First-principles data

According to r²SCAN, monoclinic cadmium zinc telluride (CdZn2Te3) (Cc) (+1.5% biaxial strain parallel to (001)) has a longest distance from Te to its first shell of neighbours of 2.853 Å and a strain normal to the (001) plane of -0.970 %.
At the r²SCAN level, monoclinic Au2HgSiS3Te (Cm) (+0.75% biaxial strain parallel to (001)) shows a longest distance from Te to its first shell of neighbours of 2.990 Å and a strain normal to the (001) plane of -0.969 %.
At the r²SCAN level, triclinic LaTeO3F (P-1) shows a longest distance from Te to its first shell of neighbours of 1.883 Å.
At the r²SCAN level, BeZn4Se2Te3 (Cm) (at 1 GPa) shows a longest distance from Te to its first shell of neighbours of 2.632 Å and a change in volume of -1.677 %.
At the r2SCAN+D3(BJ) level, InAlSe2Te (Cm) (+1.6% biaxial strain in the (001) plane) shows a longest distance from Te to its first shell of neighbours of 2.858 Å and a strain normal to the (001) plane of -0.989 %.
According to r2SCAN+D3(BJ), Zn6Te5S (Cm) (+2% biaxial strain in the (001) plane) has a longest distance from Te to its first shell of neighbours of 2.823 Å and a strain normal to the (001) plane of -1.376 %.
According to r²SCAN, YRhTe (F-43m) (-2.4% biaxial strain in the (111) plane) (remark: doubtful: two programs disagree under PBEsol) has a longest distance from Te to its first shell of neighbours of 2.871 Å.
At the GGA-PBEsol level, triclinic TeS (P1) shows a longest distance from Te to its first shell of neighbours of 2.560 Å.
According to r²SCAN, monoclinic cesium cadmium tin telluride (Cs2Cd2SnTe4) (C2/m) (uniaxial strain ε = -3% along [100]) has a longest distance from Te to its first shell of neighbours of 3.262 Å and a mean transverse strain of 0.659 %.
At the GGA-PBEsol level, CoTe5 (P2/m) (at 2 GPa) shows a longest distance from Te to its first shell of neighbours of 3.135 Å and a change in volume of -3.695 %.
At the rVV10 level, monoclinic Sb6S3Se2Te4 (Cm) (pressure: 3 GPa) shows a longest distance from Te to its first shell of neighbours of 3.165 Å and a change in volume of -6.949 %.
At the HSE level, orthorhombic Cd3STe2 (Imm2) (-2% biaxial strain parallel to (001)) shows a longest distance from Te to its first shell of neighbours of 2.826 Å and a strain normal to the (001) plane of 2.665 %.
At the r2SCAN+rVV10 level, monoclinic W4SeTe7 (Cm) (uniaxial strain ε = -1.6% along [001]) shows a longest distance from Te to its first shell of neighbours of 2.726 Å and a mean transverse strain of 0.317 %.
At the r²SCAN level, BeZn4SeTe4 (Imm2) (-0.75% biaxial strain in the (001) plane) shows a longest distance from Te to its first shell of neighbours of 2.638 Å and a strain normal to the (001) plane of 0.780 %.
According to HSE, orthorhombic cesium gold magnesium telluride (CsAuMgTe2) (Cmme) has a longest distance from Te to its first shell of neighbours of 2.830 Å.
According to r²SCAN, orthorhombic Ga2STe2 (Imm2) (pressure: 6 GPa) has a longest distance from Te to its first shell of neighbours of 2.607 Å and a change in volume of -14.20 %.